Simulation summary

crystal	case	method	remark	defect-induced shift of the same atom's O K-edge onset [eV]	shift of the intensity-weighted mean energy of the O K-edge absorption vs. the same atom with the defect absent [eV]
amorphous In-Zn-O with In:Zn = 1:2	O atom (neighbours Zn at 1.88 Å (which has 3 O), Zn at 1.99 Å (4 O), Zn at 2.14 Å (4 O), In at 2.20 Å (6 O); 3.05 Å from the defect) at an O vacancy (charge +2; the missing O was bonded to 4 Zn; nearest metals Zn at 2.0 Å, Zn at 2.1 Å, Zn at 2.3 Å, Zn at 2.5 Å and Zn at 3.5 Å)	r2SCAN with a full core hole	such values missed their lab check; a learned potential made the glass; includes a lasting rearrangement of the glass	-0.52	0.02
melt-quenched amorphous InGaZnO4 (quench rate 3 K/ps)	O atom (of a hydroxyl; neighbours Ga at 1.95 Å (which has 5 O), In at 2.12 Å (6 O); H at 0.982 Å; 0.98 Å from the defect) at interstitial H (charge +1; as a hydroxyl; nearest metals Ga at 2.3 Å, Ga at 2.6 Å, In at 2.8 Å, Zn at 2.9 Å and In at 3.0 Å)	r2SCAN with half a core hole	such values missed their lab check; a learned potential made the glass; includes a lasting rearrangement of the glass	1.76	1.80